Calculated properties

crystal  space group  case  theory  mean distance from S to 3 Si neighbours (for the defect's S) [Å]
4H-SiC  P63mc  Ga on Si's site next to S on C's site, 4H polytype, charge +1, Cs symmetry  RPBE at r2SCAN's lattice  2.158